Calculated properties

tetragonal InTe (I4/mcm), (100) surface, 12.9 Å film by PET-MAD-S 1.6 (machine-learned potential) → specific surface energy 0.16 J/m^2
zinc-blende AlP (110) surface, 11.7 Å thick film by DFT (LDA) → theoretical Eg (direct) 1.654 eV [experiment: bulk AlP (zincblende, F-43m): smallest direct gap 3.62 eV (300 K, excitonic gap, photoluminescence)]
CoNi2Si6 (Immm), (001) surface, 22.7 Å film by DFT-PBEsol → density of states N(E) averaged over approximately EF ± 0.2 eV 0.163 states/eV per atom
BN (P-6m2, no. 187) by MACE-MPA-0 (machine-learned potential) (remark: doubtful: it includes the strain energy of another functional's geometry) → enthalpy of formation -1.33 eV per atom [experiment: BN (hexagonal (graphite-like), P63/mmc): formation enthalpy -254 kJ/mol]
ordered BiSbS₁.₅Te₁.₅ (Cm, no. 8) by HSE06@PBE → theoretical energy band gap 0.59 eV
HfWV2O8 (Pmmm) by DFT (LDA) → average volume per atom 10.6 Å^3/atom
rock-salt PbTe (Fm-3m, no. 225), neutral Pb interstitial, 32-atom supercell, Te-rich conditions by MACE-MPA-0 (machine-learned potential) → ΔEf 2.44 eV
Ga3Al5Sb2As6 (Cm) by PET-OMat-S+D3(BJ) (machine-learned potential) → average volume per atom 24.3 Å^3/atom
Cu3TaSeS3 (R3m) by DFT (r2SCAN) → average electron effective mass 1.18 mₑ
ordered CsCd₀.₅Hg₀.₅Cl₃ (Fm-3m, no. 225) by DFT-PBE → average volume per atom 30.9 Å^3/atom
ZrTiW2N2 (Amm2), (010) surface, 10.6 Å film by DFT (r2SCAN) (remark: doubtful: the cells may differ in a second way, such as a distortion that only some of them made, so their differences needn't come from the stated change) → density of states N(E) averaged over approximately EF ± 0.2 eV 0.584 states/eV per atom
W₃NbSe₈ (Pmm2, no. 25), neutral antisite Nb on the W sublattice (site 1 of 3), 24-atom cell, μi = μi(pure element) by PET-MAD-S 1.6 (machine-learned potential) (remark: doubtful: it includes the strain energy of another functional's geometry) → ΔEf -0.87 eV
CdPb₄STe₄ (11-20) surface (R3m, no. 160), 6.6 Å thick film by DFT-PBEsol → specific surface energy 0.44 J/m^2
AgNa₃S₂ (Ibam, no. 72) by DFT-PBEsol → theoretical max. energy gap near EF 2.217 eV, theoretical energy gap between occupied and unoccupied states 2.217 eV
ordered Al₀.₂₅In₀.₇₅Se, In-site Hg (site 2 of 3) in a sheet, 1/9 substitution by DFT-PBEsol → theoretical max. energy gap near EF 1.568 eV, theoretical energy gap between occupied and unoccupied states 0.000 eV
V₅B₂Si (Fmmm, no. 69), vanadium-site Hf (3-fold site), 1/20 substitution by r²SCAN+SOC → density of states N(E) averaged over approximately EF ± 0.4 eV 0.442 states/eV per atom
FeMgF₄ (100) surface (Cmmm, no. 65), 6.7 Å thick film by DFT-PBEsol → ionization potential (IP) 5.54 eV
half-Heusler NiHfSi by PET-OMat-S (machine-learned potential) → enthalpy of formation -0.81 eV per atom
SnInAg₂ (P4/mmm, no. 123), neutral In-site vacancy, supercell size: 32 atoms by DFT-PBEsol (remark: doubtful) → density of states N(E) averaged over approximately EF ± 0.4 eV 0.356 states/eV per atom
ordered Sn₀.₅Si₀.₅O₂ (C222₁, no. 20), O-site N (site 1 of 2), 1/16 substitution by hybrid DFT (HSE06) (remark: doubtful) → theoretical max. energy gap near EF 3.128 eV
ordered Hf₀.₅Ti₀.₅O₂ (010) surface (Pc, no. 7), 4.7 Å thick film by vdW-DF-cx → E_vac − E_CBM 4.00 eV
Sc3AlN4 (R-3m), (11-20) surface, 6.2 Å film by DFT (r2SCAN) → mean NN distance 1.995 angstrom, film thickness measured between the outermost atomic centers 4.615 angstrom, shortest interatomic contact 1.873 angstrom
orthorhombic PtSi (Pnma), (010) surface, 7.2 Å film by CHGNet 0.3.0 (machine-learned potential) → specific surface energy 0.72 J/m^2
ordered Ta₀.₅Nb₀.₅W (P2/m, no. 10) by DFT-PBEsol → density of states N(E) averaged over approximately EF ± 0.4 eV 0.683 states/eV per atom, G_Hill 83.52 GPa, modulus of elasticity (Hill average) 226.1 GPa, Poisson's ratio (Hill) 0.353